α-In2Se3-prototype monolayer AlInSSe2 (top to bottom Se-In-S-Al-Se), initialized polar with the tetrahedrally coordinated metal underneath the octahedrally coordinated one, then relaxed; r2SCAN+rVV10 (remark: not checked against measurements); Al–S bond length for Al in 4-fold coordination 2.17 Å; Al–Se bond length for Al in 4-fold coordination 2.47 Å; In–Se bond length for In in 6-fold coordination 2.62 Å; In–S bond length for In in 6-fold coordination 2.77 Å
diamond cubic Si in Fd-3m, Ga on Si's site next to S on Si's site, net spin 0 μB at charge +1 and 1 μB at charge 0; r²SCAN (remark: such energies were too low in their lab check); vertical photoluminescence energy for electron capture at charge +1 0.11 eV; Franck-Condon photoionization energy for electron release from charge 0 0.18 eV; Eem for hole capture at q = 0 (vertical, if radiative) 0.59 eV; vertical absorption energy for exciting a valence band electron to the defect at charge +1 0.66 eV
reaction Ru(hfac)2(CO)2* + O* → Ru(hfac)(CO)2* + CF3C(O)2CHC(CF3)O* on Ru(0001) precovered with 5.0 O per nm², 1.59 nm² cell, hfac: hexafluoroacetylacetonate; harmonic transition-state theory on r2SCAN+rVV10//rev-vdW-DF2 (remark: the same calculation in rev-vdW-DF2 missed its lab check on clean surfaces' barriers; only an estimate, as no saddle converged; may be too fast, as any rise to the separated fragments isn't counted); log10 k_fwd (s⁻¹ per site, unit coverages) at 200 °C -13.6; log10 k_fwd (s⁻¹ per site, unit coverages) at 300 °C -8.8; log10 k_fwd (s⁻¹ per site, unit coverages) at 400 °C -5.4
As-substituted InGaZnO4 (R3m, 11.1% of the Ga sublattice, 1.4×10²¹ cm⁻³), crystal with separate Ga and Zn layers, neutral dopants in a periodic supercell, undoped r2SCAN lattice parameters, Cs site symmetry, without SOC; LAK on r2SCAN geometries (remark: not checked against measurements; another form is close in energy, and other methods may prefer it; one dopant per cell can't show mixed charge states); free carriers per dopant in the host bands 0.00
cubic wolfram in Pm-3n, cubic, vacancy-mediated migration of silicon, replacing tungsten, with a tungsten-site vacancy as its partner; r²SCAN (remark: not checked against measurements); activation energy for migration within the (001) plane 2.80 eV; upper bound on the migration barrier for three-dimensional diffusion 2.94 eV; E_saddle,max (solute hops) − E_min (solute–vacancy pair) 1.54 eV; solute–vacancy binding enthalpy at 0 K (positive when the pair is bound) 0.28 eV
Se-substitutional Zr in freestanding ML 2H-WSe2; rev-vdW-DF2; stable charge state at midgap Fermi level 0.00 e
amorphous In-Ga-Zn oxide (In:Ga:Zn = 10:1:1), In atom (neighbours O at 2.19, 2.23, 2.23, 2.29 and 2.42 Å; H at 1.78 Å; nearest metal Zn at 2.94 Å; 1.78 Å from the defect) at an O vacancy holding one H (charge -1; as H on metal; the missing O was bonded to 4 In; nearest metals In at 1.7 Å, In at 1.9 Å, In at 2.6 Å, In at 2.6 Å and In at 4.0 Å); HSE06 on r2SCAN geometries (remark: such values missed their lab check, which had only other elements; a learned potential made the glass; it may ionize in a larger cell; metals trap two of the electrons, and in HSE06 such forms are almost never as stable as charge +1); ¹¹⁵In NMR quadrupolar coupling parameter C_Q -307 MHz; η (EFG) 0.25
B/P co-doped amorphous silica (3 B and 2 P per 14 Si, Si28B6P4O75 supercell), reaction B-O + HBr → B-Br + H-O of one molecule with one B-O bond, one reaction site chosen for a low transition state: 1.38 Å bond, attacked B 3-fold coordinated by O, leaving O linked to 1 B and 1 Si at 127° from the bond; r2SCAN+rVV10 (remark: the glass is a bond-switching model); computed Γ-point band gap of the cell before the molecule is introduced 5.71 eV; computed HOMO–LUMO gap of the reactant-complex cell at Γ 5.07 eV; computed Γ-point band gap of the cell at the transition state 4.69 eV; computed Γ–Γ gap of the periodic cell in the product configuration 5.35 eV
cubic InAl3As4 in P-43m, cubic, tantalum interstitial defect, ordered alloy; HSE (remark: a lower state may be missing; spin-orbit coupling matters here, and is left out; less sure for a partly filled d or f shell; this method missed its lab check); (2+/1+) double donor level above the valence band 1.13 eV; (2+/1+) double donor level below the conduction band 1.02 eV; (1+/0) donor level above the valence band 1.58 eV; donor ionization energy (1+/0) 0.57 eV
rutile TiO2–SnO2 with (100) superlattice ordering, layer thicknesses of 7 and 1 cation planes, stress-free P2/m structure, axes labeled as in ideal rutile; r2SCAN+rVV10 (remark: not checked against measurements; the rutile cell can't hold a distortion that may lower it); a 4.610 Å; b-axis length 4.603 Å; c-axis lattice constant 2.981 Å; cell volume divided by the number of formula units 31.63 Å^3
combined attack of H3PO4 and H3O⁺ on a Si(OH)3-OSiH3 cluster representing SiO2 with Si–O bond rupture in aqueous medium, 3 extra explicit H2O, [preassociated etchant] = 1 M, associative mechanism; ωB97M-V/SMD//B3LYP-D4 (remark: this method missed its lab check; a lower path may exist); overall free-energy barrier ΔG‡ (25 °C, largest climb from the reactants or any earlier minimum) 75.4 kJ/mol; per-bond log10 TST rate (rate in s⁻¹) for 1 M preassociated etchant at T = 25 °C -0.4
β-trisilicon tetranitride in P6_3/m, hexagonal, antisite silicon on the nitrogen sublattice complexed with a substitutional aluminum impurity at the silicon site, charge +1, spin 1/2, on the N site with 3 Si at a mean 1.73 Å, about C1 symmetry, nucleus: Si with 3 N at 1.70 to 1.73 Å and 1 Si at 2.21 Å, 2.21 Å from the atom with the most spin; HSE (remark: this charge is never the stable one); Voronoi atomic spin population ρ 0.032 electrons; atomic s spin population ρs (PAW sphere) 0.004 electrons; PAW-sphere p spin population of the atom 0.010 electrons; d contribution to the site's PAW-sphere spin magnetisation 0.004 electrons
originally bare cubic-phase TaN(100) in which 2.6 N per nm² were replaced by 3 Cl apiece, removal of one surface atom as TaCl(g), in-plane supercell area: 0.77 nm2; r2SCAN+rVV10 (remark: not checked against measurements; an upper bound; r2SCAN+rVV10's magnetism here may be an artefact; the starting surface has a lower form); removal energy at the easiest site found, with any ligands taken from the surface 8.22 eV
amorphous In-Ga-Zn oxide (In:Ga:Zn = 5:1:3), In atom (bonded to 6 O; 3.67 Å from the defect) at an O vacancy (charge 0; the missing O was bonded to 2 In and 2 Zn; nearest metals Zn at 1.5 Å, In at 1.9 Å, In at 2.0 Å, Zn at 2.9 Å and Zn at 3.5 Å); r²SCAN (remark: not checked against measurements; a learned potential made the glass; the structure isn't a minimum in HSE06; with the core hole its sign may differ); initial-state In 1s core-level shift (CLS) from the mean In binding energy in the defect-free film -0.12 eV; initial-state ΔBE(In 1s) vs. the same atom without the defect -0.09 eV
bare CoSi2(111), ending in a Si-Co-Si trilayer, ordered monolayer of the amine C8H19N (R-NH2 → RNH2*, R = octyl), packing density 5.47 molecules/nm², 2 per supercell; r2SCAN+rVV10 on rev-vdW-DF2 geometries (remark: this kind of calculation missed its lab check; such changes were mostly too negative; not every molecule is bonded to the surface); Φ_coated − Φ_uncoated -2.80 eV
amorphous oxide with a metal composition of In:Ga:Zn = 4:2:3, In atom (bonded to 5 O; to 6 O without the defect; 2.58 Å from the defect) at an O vacancy holding one H (charge -1; as H on metal; the missing O was bonded to 1 In, 1 Ga and 2 Zn; nearest metals Zn at 1.6 Å, Ga at 1.7 Å, Zn at 2.0 Å, In at 2.6 Å and Zn at 3.2 Å); r²SCAN (remark: not checked against measurements; a learned potential made the glass; it may ionize in a larger cell; metals trap two of the electrons, and in HSE06 such forms are almost never as stable as charge +1; without the cell's charged background, about 0.2 eV higher per unit of positive charge; with the core hole its sign may differ); initial-state In 1s core-level shift (CLS) from the mean In binding energy in the defect-free film 0.04 eV; initial-state ΔBE(In 1s) vs. the same atom without the defect 0.11 eV